First-principles data

Within HSE06 on r2SCAN geometries, an O atom (neighbours In at 2.12 Å (which has 5 O), In at 2.15 Å (6 O), In at 2.21 Å (3 O); 3.06 Å from the defect) at an O vacancy with one H 2.1 Å away (charge -1; as H on metal; the missing O was bonded to 2 In and 2 Zn; the metals nearest to the vacant site are In at 1.4 Å, Zn at 2.2 Å, Zn at 2.6 Å, Zn at 2.7 Å and In at 2.7 Å) in amorphous In-Ga-Zn oxide (In:Ga:Zn = 5:1:6) (remark: such values missed their lab check; a learned potential made the glass; the structure isn't a minimum in HSE06; it may ionize in a larger cell; metals trap two of the electrons, and in HSE06 such forms are almost never as stable as charge +1) is found to have a quadrupole coupling C_Q of ¹⁷O of 4.63 MHz and a field-gradient asymmetry η of 0.38.
Within DFT (r2SCAN), interstitial Fe near the interface of Si4O5N2 on Si(001) (0.2 Å into the Si from interface 2, bonded to 1 N + 4 Si at charge +2, bonded to 1 N + 5 Si at charge -1, Fermi level at the VBM of Si, against bcc Fe) (remark: one site in one model; includes a wider rearrangement of the stack; not converged with the cell's size; not checked against measurements) is found to have a formation energy (charge +2) of 2.87 eV and a formation energy (charge -1) of 3.68 eV.
Within optB88-vdW//rev-vdW-DF2, BH2 on Cl/Mo(321) at an Cl precoverage of 7.2 atoms/nm² (surface cell area 1.11 nm²) (remark: the same calculation in rev-vdW-DF2 missed its lab check on clean surfaces; the layer rearranges into a higher form than its reference, and a lower one may exist) is found to have a formation energy (against BH3(g) and H2(g)) of -1.98 eV and a change in adsorption energy from the clean surface (positive if weaker) of 0.56 eV.
Within r2SCAN-D4/SMD//B3LYP-D4, the aqueous oxidation of the Ge-Sn bond of GeF3-SnH3 (a cluster model of GeSn) by HO2⁻ (3 further explicit waters, etchant at 1 mol/L, multistep oxidation) (remark: this method missed its lab check) is found to have a Gibbs energy of the fourth intermediate relative to the separated reactants (with the bond broken and nothing in its place, 25 °C) of -41.5 kJ/mol, a Gibbs energy of the fifth transition state relative to the separated reactants (Ge-O forms, O-O breaks and H transfer, 25 °C) of -22.1 kJ/mol and a Gibbs energy of the product complex relative to the separated reactants (25 °C) of -421.5 kJ/mol.
Within r2SCAN+rVV10, a surface Ti atom (bonded to 9 Ti, and to O of the adsorbate; 0.1 Å above the adsorbate-free surface's top heavy atom; one of 2 alike) beside reacted MeOH (split into CH3O (on Ti) and H (on Ti)) on bare Ti(0001) (coverage 0.84 per nm²) (remark: other products may be lower) is found to have a shortest bond length Ti-Ti of 2.81 Å, a longest bond length Ti-Ti of 3.01 Å and a bond length Ti-O (to the adsorbate) of 2.09 Å.
Within r2SCAN+rVV10, the band of the Mo-F stretch of F bonded to Mo (the lower in wavenumber of 2 such; one mode per cell) at the reacting site after the step O-H* + MoF6 → O-MoF5* + HF on hydroxylated α-Al2O3(0001) surface with 15.3 bridging OH groups per nm² (cell area 1.4 nm²) (remark: the product may have lower forms; less sure, as it couples to atoms that were held) is found to have a share of the named motion in the band of 71 %.
A Ga atom (bonded to 4 O; 3.49 Å from the defect) at interstitial H (charge -1; as H on metal; nearest metals Ga at 1.6 Å, Ga at 2.9 Å, In at 3.0 Å, Zn at 3.5 Å and Ga at 3.5 Å) in amorphous In-Ga-Zn-O (In:Ga:Zn = 3:2:1) was studied in HSE06 on r2SCAN geometries (remark: such values missed their lab check; a learned potential made the glass; usually not the lowest form at this charge), where its quadrupole coupling C_Q of ⁷¹Ga equals 18.7 MHz.
A C atom (in a molecule with no bond to the surface; bonded to H, N and 2 C; one of 2 alike) of intact adsorbed SiH3(NiPr2) on α-cristobalite SiO2(101) with 4.9 single silanols per nm² (coverage 0.61 per nm²) was studied in PBEsol ΔSCF on r2SCAN+rVV10 geometries (remark: not checked against measurements), where its core-level C 1s binding-energy shift (relative to C bonded to H, N and 2 C in gaseous SiH3(NiPr2)) equals 0.04 eV.
The Y_Zr-H_i complex in monoclinic zirconium oxide [P21/c] (charge -1, spin 1/2, about C1 symmetry, nucleus: Zr with 7 O at 2.05 to 2.29 Å, 5.7 Å from the atom with the most spin) was studied in DD-PBE0 on HSE06 geometries (remark: not checked against measurements; this charge is never the stable one), where its quadrupole coupling eQVzz/h of ⁹¹Zr equals -25.4 MHz.
Within HSE06 ΔSCF on r2SCAN+rVV10 geometries, a surface O atom (bonded to H and Zn, and to Ga of the adsorbate; 0.6 Å above the adsorbate-free surface's top heavy atom) beside the adsorbed product of the step O-Ga(NMe2)2* + H2O → O-Ga(NMe2)(OH)* + HNMe2 (earlier: Ga(NMe2)3 monomer binds at O-H and loses NMe2 as HNMe2) on hydroxylated wurtzite ZnO(0001) (5.6 bridging OH/nm²) (surface coverage 0.92 nm⁻²) (remark: its lab check passed, but had no case like this; the slab has an unscreened polarization field; the slab's own field lowers the top's lines by roughly 0.2 eV against the substrate's; the product may have lower forms) is found to have a core-level O 1s binding energy (from the vacuum level of the adsorbate-free surface, calibrated to one measured line) of 535.09 eV and a core-level O 1s binding-energy shift (relative to the substrate's own line) of 1.98 eV.
Within transition-state theory on r2SCAN+rVV10, one He atom in Ta3N5 in the amorphous state (at one cell's bottleneck, in a ring of 5 Ta and 5 N atoms, centred 1.91 Å from the nearest atom of the undisturbed glass, closest contact He to Ta 2.10 Å) (remark: not checked against measurements; a learned potential made the glass; bonds of the glass change; uncertain by an order of magnitude or more; a real film may be far more permeable) is found to have a log10 of the permeability in mol/(m s Pa) (that cell's, dilute gas, 25 °C) of -41.1, a log10 of the permeability in mol/(m s Pa) (that cell's, dilute gas, 200 °C) of -30.9 and a log10 of the permeability in mol/(m s Pa) (that cell's, dilute gas, 400 °C) of -25.7.
ZnCl on Zn/Ru(0001) at an Zn precoverage of 15.7 atoms/nm² (surface cell area 1.02 nm²) was studied in rev-vdW-DF2, where its net Bader charge on the adsorbate equals -0.11 e, its work function change on adsorption equals 0.86 eV and its highest harmonic wavenumber of the adsorbate equals 396 cm-1.
Within r2SCAN+rVV10, a bilayer of α-In2Se3-type Al2Se3 (fourfold side up) on α-In2Se3-type Al2Se3 (fourfold side down) with its upper layer shifted 5/12 of the cell's long diagonal from AbBcA AcBbA stacking (sites lettered from the bottom, anions in capitals, AbBcA BaCcB is at 1/3) (remark: not checked against measurements) is found to have an energy relative to AbBcA BaCcB stacking of 7.90 meV per unit cell, an interlayer spacing between the facing atomic planes of 3.419 Å and an electrostatic potential step (vacuum above minus below) of 11.0 mV.
Within ωB97M-V//r2SCAN+rVV10, Mo(CO)6 on 4H-SiC(0001) terminated by one H atom per surface Si atom (associative (non-dissociative) adsorption at 1.02 nm⁻²) (remark: not checked against measurements) is found to have an adsorption energy (negative if bound) of -0.37 eV.
An N atom (bonded to 2 C, and to La of the surface) of intact adsorbed pyridine on clean h-La2O3(0001) surface (surface coverage 0.83 nm⁻²) was studied in HSE06 ΔSCF on r2SCAN+rVV10 geometries (remark: not checked against measurements; a little less sure, as it converged slowly), where its core-level N 1s binding-energy shift (relative to N bonded to 2 C in gaseous pyridine) equals -0.22 eV.
Within r2SCAN+rVV10, the etch step (*N)2SiF2 + H2O(g) → (*N)SiF2(OH) + *NH (H2O breaking the Si-N back bond; once the site has reacted with 1 HF) on β-Si3N4(10-10) with 4.5 × 10¹⁴ NH2/cm² and 4.5 × 10¹⁴ NH/cm² (1.32 nm² surface cell) is found to have a zero-point correction to the activation barrier (from the adsorbed state) of -0.09 eV, a zero-point correction to the transition-state energy (relative to the separated reactants) of -0.01 eV, a zero-point correction to the adsorption energy before reaction of 0.08 eV and a zero-point correction to the reaction energy (from the separated reactants to the product) of 0.13 eV.
the La + Pb system (two neutral atoms in free space) (lowest-energy electronic solution found, vs. two non-interacting atoms) was studied in scalar-relativistic r2SCAN (remark: not checked against measurements; r2SCAN's free La atom has a configuration that isn't the lowest in CCSD(T); lacks spin-orbit coupling, which matters here), where its interaction energy (1.2 Å apart) equals 165.8 eV, its interaction energy (1.3 Å apart) equals 112.9 eV, its interaction energy (1.4 Å apart) equals 77.96 eV, its interaction energy (1.5 Å apart) equals 54.16 eV, its interaction energy (1.6 Å apart) equals 37.53 eV and its interaction energy (1.8 Å apart) equals 17.27 eV.
Within HISS, the point defect Cr_Al in zinc-blende aluminum arsenide (total spin moment of 2 μB in the +1 charge state and 3 μB in the 0 charge state) (remark: may be a broken-symmetry spin state) is found to have a mass-weighted displacement ΔQ between the charge states (+1/0) of 2.32 amu^½ Å and a largest displacement of an atom between the charge states (+1/0) of 0.11 Å.
The point defect Co_i in ordered Mg0.5Zn0.5Se [P-4m2] (chemically ordered alloy) was studied in r2SCAN+rVV10 (remark: a lower state may be missing), where its unpaired electrons (charge +2) equals 3, its unpaired electrons (charge +1) equals 2, its unpaired electrons (charge 0) equals 1, its local moment on the Co atom (charge +2, in its PAW sphere) equals 2.37 μB, its local moment on the Co atom (charge +1, in its PAW sphere) equals 1.84 μB and its local moment on the Co atom (charge 0, in its PAW sphere) equals 1.26 μB.
Within PBEsol on r2SCAN+rVV10 geometries, a shorted capacitor of polar (Pca21) Hf0.5Zr0.5O2 (111) between Ru(0001) electrodes (6 cation planes thick, ordered alloy, hcp Ru strained to fit the film, abrupt single-domain model, polarization counted from cubic fluorite, with Ge in place of all the outermost cations at its top interface, polarized toward the top interface) (remark: not checked against measurements; the film became distorted at an interface) is found to have an out-of-plane electric field in the film (negative if it opposes the polarization) of 3.0 MV/cm.
Within DFT (PBEsol), Hf0.5Zr0.5O2 in the tetragonal P42/nmc structure with Y replacing 6.25% of the cations and Cl replacing 3.12% of the anions (relaxed lattice parameters and positions (zero stress), one Hf15Zr15Y2O62Cl2 SQS, no configurational averaging) (remark: not checked against measurements; the tetragonal cell is distorted, and is tetragonal only on average) is found to have a mean optical permittivity of 5.30.
K migration by the interstitial mechanism in ZrSiO4 [I41/amd] (path: the lowest for long-range travel along one line, charge +1) was studied in hybrid DFT (HSE06) (remark: not checked against measurements), where its migration barrier equals 0.03 eV, its migration volume (positive if pressure raises the barrier) equals 0.7 Å³, its slope of the migration barrier with tensile biaxial strain in the (001) plane equals -19 meV/% and its slope of the migration barrier with tensile strain under uniaxial stress along [100] equals -9 meV/%.
Within DFT (r2SCAN), an O atom (bonded to 2 In and 2 Zn; 3.02 Å from the defect) at an O vacancy with one H 2.9 Å away (charge -1; as H on metal; the missing O was bonded to 2 Ga and 1 Zn; the metals nearest to the vacant site are In at 2.1 Å, In at 2.1 Å, Zn at 2.2 Å, Zn at 3.3 Å and Ga at 3.4 Å) in amorphous In-Ga-Zn-O (In:Ga:Zn = 2:1:2) (remark: not checked against measurements; a learned potential made the glass; it may ionize in a larger cell; metals trap two of the electrons, and in HSE06 such forms are almost never as stable as charge +1; includes a lasting rearrangement of the glass; without the cell's charged background, about 0.2 eV higher per unit of positive charge; with the core hole its sign may differ) is found to have an initial-state O 1s binding-energy shift (relative to its element's mean in the defect-free film) of -0.21 eV and an initial-state O 1s binding-energy shift (relative to the same atom without the defect) of 0.05 eV.
The point defect Y_Al in ordered In0.25Al0.75P [P-43m] (chemically ordered alloy) was studied in DD-RSH-CAM, where its distance from the Y atom to its nearest neighbour, P (charge 0) equals 2.66 Å and its displacement of the Y atom from the lattice site (charge 0) equals 0.03 Å.
Within transition-state theory on RPBE//r2SCAN+rVV10, the reaction O-H* + O-Zr(NMe2)3* → (O)2Zr(NMe2)2* + HNMe2 (later ligand exchange; following O-H* + Zr(NMe2)4 → O-Zr(NMe2)3* + HNMe2; the grafted Zr is bonded to two O of the surface) on hydroxylated m-HfO2(-111) (2.3 terminal OH nm⁻², 2.3 bridging OH nm⁻²) (1.31 nm² surface cell) (remark: r2SCAN+rVV10 missed its lab check on barriers) is found to have a log10 of the rate constant of crossing the barrier in s⁻¹ (100 °C) of -4.8, a log10 of the rate constant of crossing the barrier in s⁻¹ (200 °C) of -1.2, a log10 of the rate constant of crossing the barrier in s⁻¹ (300 °C) of 1.1 and a log10 of the rate constant of crossing the barrier in s⁻¹ (400 °C) of 2.8.
The etch step F2(g) → F (on the site's neighbour Si) + F (on the site's own Si), with the surface's Si-Si parted (the first reaction of F2 near the Si-Si back bond of (*Si)(*SiH)SiF2; once the site has reacted with 1 HF) on Si(110) surface with each topmost Si atom bonded to one H atom (1.25 nm² surface cell) was studied in r2SCAN+rVV10 (remark: its k-points omit Γ, so the gap may be too wide), where its highest occupied level of the slab (before the step, relative to vacuum) equals -5.50 eV and its lowest unoccupied level of the slab (before the step, relative to vacuum) equals -3.45 eV.
Within RPBE on r2SCAN geometries, Rh migration by the vacancy mechanism in TiTaN2 [I41/amd] (an ordered alloy, on N's site, paired with a vacancy of N) (remark: not checked against measurements) is found to have a solute-vacancy binding energy (positive if they attract) of 0.45 eV.
The Ga_Hf-Si_Hf complex in ordered Hf0.5Zr0.5O2 [Pc] (polar orthorhombic phase, Hf and Zr in alternate (001) planes, charge 0, spin 1/2, about C1 symmetry, nucleus: Si with 6 O at 1.74 to 1.91 Å, part of the defect, 1.74 Å from the atom with the most spin) was studied in PBEsol on HSE06 geometries (remark: a lower, rearranged state exists; the isotropic part lacks core polarization), where its isotropic ²⁹Si hyperfine coupling a equals 27.7 MHz and its axial ²⁹Si hyperfine coupling b (A∥ = a + 2b) equals -0.76 MHz.
atomic I adsorbed on Al-terminated γ-TiAl(110) precovered with 17.5 Al per nm² (surface cell area 1.37 nm²) was studied in RPBE//rev-vdW-DF2 (remark: the same calculation in rev-vdW-DF2 missed its lab check on clean surfaces), where its adsorption energy (negative if bound) equals -2.50 eV and its change in adsorption energy from the clean surface (positive if weaker) equals -0.31 eV.
An O atom (bonded to 3 In and 1 Zn; 2.59 Å from the defect) at an O vacancy (charge 0; the missing O was bonded to 2 In and 1 Zn; nearest metals Zn at 1.7 Å, In at 2.1 Å, In at 2.5 Å, Zn at 2.7 Å and In at 3.0 Å) in amorphous In-Zn oxide (In:Zn = 5:1) was studied in HSE06 on r2SCAN geometries (remark: such values missed their lab check; a learned potential made the glass; it may ionize in a larger cell), where its quadrupole coupling C_Q of ¹⁷O equals -1.44 MHz.
Within HSE06 on r2SCAN geometries, an O atom (of a hydroxyl; neighbours Zn at 2.12 Å (which has 5 O), In at 2.18 Å (5 O), In at 2.34 Å (6 O); H at 0.987 Å; 0.99 Å from the defect) at interstitial H (charge +1; as a hydroxyl; nearest metals In at 2.5 Å, Zn at 2.5 Å, In at 2.6 Å, In at 2.8 Å and In at 3.0 Å) in amorphous In-Ga-Zn-O (In:Ga:Zn = 4:1:1) (remark: such values missed their lab check; a learned potential made the glass) is found to have a quadrupole coupling C_Q of ¹⁷O of -4.39 MHz and a field-gradient asymmetry η of 0.62.
An atomic H adsorbate on the (110)-oriented surface of ruthenium aluminide [Pm-3m] (bulk-terminated stepped (5 4 -1) surface, step edge along [1-11], terrace width 10.9 Å, one H per 10.3 Å of step length, step site coordinated to 1 Ru at the foot of the step and 1 Ru on the terrace) was studied in DFT (PBEsol) (remark: not checked against measurements), where its energy relative to its best terrace site equals 0.04 eV.